{"compound": "hexagonal Mg4TeSe2S", "space_group": "P63/mmc, no. 194", "method": "r²SCAN+rVV10", "net moment [μB/atom]": 0.00}
{"compound": "hexagonal Nd3MnBi5", "space_group": "P63/mcm, no. 193", "method": "r²SCAN+rVV10", "remark": "4f moments left out", "net moment [μB/atom]": 0.43}
{"compound": "rhombohedral Ho3Mg8", "space_group": "R-3m, no. 166", "method": "r²SCAN+rVV10", "remark": "4f moments left out", "net moment [μB/atom]": 0.00}
{"compound": "tetragonal ScNbGe", "space_group": "P4/nmm, no. 129", "method": "r2SCAN meta-GGA", "remark": "the magnetic order is undecided", "net moment [μB/atom]": 0.21}
{"compound": "orthorhombic La3Ni2Si3", "space_group": "Cmcm, no. 63", "method": "r2SCAN meta-GGA", "net moment [μB/atom]": 0.00}
{"compound": "Cd3Ru2O9", "space_group": "P-1", "method": "r2SCAN meta-GGA", "net moment [μB/atom]": 0.00}
{"compound": "Mn6Co5Ge", "space_group": "P3m1", "method": "r2SCAN meta-GGA", "net moment [μB/atom]": 1.58}
{"compound": "cubic La3Au3Sb4", "space_group": "I-43d, no. 220", "method": "r²SCAN+rVV10", "net moment [μB/atom]": 0.00}
{"compound": "CdIn2GeSb4", "space_group": "I-42m", "method": "r²SCAN+rVV10", "net moment [μB/atom]": 0.00}
{"compound": "orthorhombic CaTi2SnO6", "space_group": "Pmn21, no. 31", "method": "r2SCAN meta-GGA", "net moment [μB/atom]": 0.00}
{"compound": "tetragonal V8Tc", "space_group": "I4/mmm, no. 139", "method": "r2SCAN meta-GGA", "net moment [μB/atom]": 0.00}
{"compound": "tetragonal Al2SbAs", "space_group": "I-42d, no. 122", "method": "r2SCAN meta-GGA", "net moment [μB/atom]": 0.00}
{"compound": "hexagonal Zr2BS", "space_group": "P63/mmc, no. 194", "method": "r2SCAN meta-GGA", "net moment [μB/atom]": 0.00}
{"compound": "cubic Cr4GeSe8", "space_group": "F-43m, no. 216", "method": "r2SCAN meta-GGA", "remark": "the magnetic order is undecided", "net moment [μB/atom]": 0.00}
{"compound": "BiTaO4", "space_group": "Pnna", "method": "r²SCANh", "net moment [μB/atom]": 0.00}
{"compound": "orthorhombic LaAgO3", "space_group": "Pnma, no. 62", "method": "r2SCAN meta-GGA", "net moment [μB/atom]": 0.00}
{"compound": "tetragonal Cu2SeBr", "space_group": "I-42d, no. 122", "method": "HSE06 hybrid DFT", "net moment [μB/atom]": 0.25}
{"compound": "hexagonal CrBr3", "space_group": "P63/mcm, no. 193", "method": "r²SCAN+U+rVV10", "net moment [μB/atom]": 0.00, "observed": "CrBr3 (R-3): saturation moment per atom 0.75 μB (extrapolated to 0 K)"}
{"compound": "tetragonal Pt4Si", "space_group": "P4/nmm, no. 129", "method": "r2SCAN meta-GGA", "net moment [μB/atom]": 0.00}
{"compound": "Mg5SeS4", "space_group": "I4/mmm", "method": "HSE06 hybrid DFT", "net moment [μB/atom]": 0.00}
{"compound": "Zn4SeS3", "space_group": "R3m", "method": "r²SCAN+rVV10", "net moment [μB/atom]": 0.00}
{"compound": "monoclinic HfMoO4", "space_group": "C2/m, no. 12", "method": "GGA-PBEsol", "net moment [μB/atom]": 0.00}
{"compound": "monoclinic HgHS", "space_group": "P21/c, no. 14", "method": "r²SCAN+rVV10", "net moment [μB/atom]": 0.00}
{"compound": "orthorhombic CdC6O2N10H8", "space_group": "Fdd2, no. 43", "method": "r²SCAN+rVV10", "net moment [μB/atom]": 0.00}
{"compound": "monoclinic Ba4Nb25O40", "space_group": "P2/m, no. 10", "method": "GGA-PBEsol", "net moment [μB/atom]": 0.00}
{"compound": "orthorhombic Sc3NiC4", "space_group": "Immm, no. 71", "method": "r2SCAN meta-GGA", "net moment [μB/atom]": 0.00}
{"compound": "monoclinic Ca2FePtO6", "space_group": "P21/c, no. 14", "method": "r²SCAN+U", "net moment [μB/atom]": 0.00}
{"compound": "ZnTe", "method": "r2SCAN meta-GGA", "net moment [μB/atom]": 0.00}
{"compound": "wolframite InTaO4", "space_group": "P2/c", "method": "HSE06 hybrid DFT", "net moment [μB/atom]": 0.00}
{"compound": "orthorhombic PbBrCl", "space_group": "Pnma, no. 62", "method": "r²SCAN+rVV10", "net moment [μB/atom]": 0.00}
{"compound": "monoclinic Ca4ZnFe3Si8O24", "space_group": "P2, no. 3", "method": "r2SCAN meta-GGA", "net moment [μB/atom]": 0.00}
{"compound": "monoclinic BiInS2", "space_group": "P21/m, no. 11", "method": "r²SCAN+rVV10", "net moment [μB/atom]": 0.00}